Simulation summary

The model's 2 Si atoms bonded to three O and one N in the amorphous Si3N4 in a stack of amorphous Al2O3/amorphous Si3N4 heterostructure was studied in PBEsol on HSE06 geometries (remark: atoms' shifts narrowly missed their lab check; one small model of the interface; the frozen core made Si's shifts 12% too large in test molecules), where its site-averaged Si 2p XPS binding energy shift from the mean peak position inside the amorphous Si3N4 (initial-state approximation) equals 1.04 eV, its initial-state Si 2p XPS shift (minimum, referenced to the average peak position inside the amorphous Si3N4 film) equals 0.61 eV and its highest initial-state Si 2p binding energy shift with respect to the average inside the a-Si3N4 equals 1.48 eV.

Within optB88-vdW//rev-vdW-DF2, the reaction Mo((CH3)3CN)2(N(CH3)2)(NH3)* → Mo((CH3)3CN)2(NH3)* + N(CH3)2* on Mo/N-terminated β-Mo2N(001) (remark: this method puts whole depositions too far uphill; the program warned about an electronic state) is found to have a reaction energy relative to isolated adsorbed species, without coadsorbate interactions of 0.03 eV.

O interstitial in amorphous In-Ga-O (In:Ga = 1:2) was studied in HISS (remark: a learned potential made the glass; not checked against measurements, and a related check on crystals missed), where its spread (1σ) of the 0/-2 defect transition level over sites equals 0.23 eV and its standard deviation over sites of the (0/-2) transition level above the valence band maximum equals 0.24 eV.

Within transition-state theory on HSE06-D3(BJ)//r²SCAN+rVV10, the reaction iPrOH → OiPr* + H* (by O-H scission, opening one of the surface's Si-O bonds; iPrOH = isopropanol) on methylated a-SiO2 (SiOCH model) with 2.8 Si-CH3 and 1.4 OH per nm² (at a gas pressure of 10 Pa, in a 1.45 nm² simulation cell) (remark: r2SCAN+rVV10 missed its lab check on sticking probabilities; one patch of a glass that a learned potential made; the product can fall back, so it assumes a further step that takes 1 s; the slab may have a lower form; with estimated vibrations) is found to have a log10 of the site-normalized net reaction rate in s⁻¹ at 150 °C, with competing channels neglected of -13.0, a log10 of the site-normalized net reaction rate in s⁻¹ at 250 °C, with competing channels neglected of -13.3, a log10 of the site-normalized net reaction rate in s⁻¹ at 350 °C, with competing channels neglected of -13.4 and a log10 of the site-normalized net reaction rate in s⁻¹ at 450 °C, with competing channels neglected of -13.6.

Within LAK + Landauer transport, the complex stacking fault on (1 1 1) with displacement vector 1/6[1 1 -2] in L12 Al3Lu (remark: the same calculation in r2SCAN missed its lab check on pure metals' clean boundaries) is found to have an area-normalized resistance of 1.03 fΩ m², a mean electron reflection probability of 35.8 % and a Landauer–Büttiker conductance per unit area of 0.3465 ×10¹⁵ S/m².

the SiHNH⁻ + H fragmentation pathway of electron attachment to an isolated SiH2=NH molecule (parent molecule: silanimine) was studied in r²SCAN-D4//ωB97X-D3(BJ) (remark: not checked against measurements), where its 0 K thermochemical threshold energy equals 1.73 eV.

Within rev-vdW-DF2, NH2 on NH-precovered Rh(111) (7.9 NH/nm²) (slab cell with a surface area of 1.01 nm²) (remark: this method missed its lab check on clean surfaces; the layer rearranges into a higher form than its reference, and a lower one may exist) is found to have a ΔEf [NH3(g)/H2(g) reference] of 0.53 eV and a shift in adsorption energy vs. the clean surface (positive if weaker) of 1.02 eV.

A Hf atom (in C8H20HfN2; bonded to 2 N, and to 4 O of the surface) of the adsorbed product of the step O-H* + O-Hf(NEt2)3* → (O)2Hf(NEt2)2* + HNEt2 (earlier: Hf(NEt2)4 binds at O-H and loses NEt2 as HNEt2) on hydroxylated monoclinic HfO2 (-111) facet with 2.3 terminal OH and 2.3 μ-OH groups per nm² (at a coverage of 0.76/nm²) was studied in PBEsol ΔSCF on r²SCAN+rVV10 geometries (remark: not checked against measurements; the product may have lower forms; less sure for a transition metal in a compound), where its core-level Hf 4f7/2 binding-energy shift (relative to Hf bonded to 4 N in gaseous Hf(NEt2)4) equals 0.27 eV.